We ran r2SCAN meta-GGA on La2AsTe (11-20) (R-3m) (slab thickness = 11.0 Å) and found that its WF is 2.7 eV.

When Hf4CuZn3 (1 1 0) (P4/mmm) (slab thickness = 4.6 Å) is calculated with r2SCAN+D3(BJ), the WF is 4.0 eV.

We ran r2SCAN meta-GGA on a (100) thin film of Hf5In2 (film thickness ~13 Å, {211}-oriented with respect to the parent cubic axes, Sc in place of the outermost Hf) and found that its WF is 3.3 eV.

We ran DFT-LDA on a (100) film of Ag4Al3 (about 11 Å thick ({211} on the underlying cubic axes), with Cu for the outermost Ag) and found that its WF is 4.6 eV.

When AgCu3Al2 (11-20) (P3m1) (slab thickness = 6.9 Å) is calculated with HSE06 hybrid DFT (remark: doubtful), the WF is 4.2 eV.

We ran r2SCAN+SOC on the (110) surface of MgTiAu4 (P4/mmm) (7.2 Å film) and found that its WF is 4.5 eV.

We ran BEEF-vdW on the (11-20) surface of CoNi2Cu (R-3m) (6.2 Å film) and found that its WF is 4.7 eV.

We ran HSE06 hybrid DFT on the (110) surface of TiRh5Ga4 (P4/mmm) (6.2 Å film) and found that its WF is 4.7 eV.

When Au5Cu4Ge (1 1 0) (P4/mmm) (slab thickness = 8.8 Å) is calculated with HSE06 hybrid DFT, the WF is 4.8 eV.

We ran HSE03 on a (010) thin film of FePd5 (≈11 Å thick, Pd → Ni substitution at the outermost Pd sites) (remark: doubtful: the result may owe much to the strain of another method's geometry) and found that its WF is 3.8 eV.

When RhAl8 (1 0 0) (I4/mmm) (slab thickness = 12.6 Å) is calculated with r2SCAN meta-GGA, the WF is 4.0 eV.

When NbRu3Ge2 (1 1 0) (P4/mmm) (slab thickness = 6.3 Å) is calculated with HSE06 hybrid DFT, the WF is 4.6 eV.

When LaIrAl3 (1 0 0) (I4mm) (slab thickness = 8.6 Å) is calculated with r2SCAN+D3(BJ), the WF is 3.9 eV.

When the (100) surface of Yb3Co (Pnma) (7.1 Å film) is calculated with r2SCAN+rVV10, the WF is 2.7 eV.

We ran r2SCAN meta-GGA on GdP5 (0 0 1) (P2_1/m) (slab thickness = 5.2 Å) (remark: doubtful: the cells may differ in a second way, such as a distortion that only some of them made, so their differences needn't come from the stated change) and found that its WF is 4.8 eV.

We ran HSE03 on a (10-10) thin film of MgIn2As2 (ca. 10 Å thick, in the ordered crystal's own setting) and found that its WF is 5.0 eV.

We ran HSE06 hybrid DFT on the (100) surface of AuCu3 (I4/mmm) (3.7 Å film) (remark: doubtful) and found that its WF is 4.7 eV.

When Mg4NiCu2 (0001) (R-3m) (slab thickness = 21.0 Å) is calculated with OFR2, the WF is 3.4 eV.

When a nanosheet of 1T-NbTe2 (2L) is calculated with r2SCAN+D3(BJ), the WF is 4.7 eV.

When TiSi2-type RuAl2 (0 1 0) (slab thickness = 12.0 Å) is calculated with HSE03 (remark: doubtful), the WF is 4.8 eV.

When the (11-20) surface of PdNiAuIn2 (P3m1) (8.7 Å film) is calculated with r2SCAN+rVV10, the WF is 4.5 eV.

When HfRhSi (1 0 0) (Pnma) (slab thickness = 12.9 Å) is calculated with r2SCAN+SOC, the WF is 3.0 eV.

We ran DFT (PBEsol) on the (010) surface of Zr3Pt3ZnAl2 (Amm2) (6.1 Å film) and found that its WF is 3.9 eV.

When a nanosheet of Hf3Ta2S2Se8 (Cm) (2L) is calculated with r2SCAN+rVV10, the WF is 5.3 eV.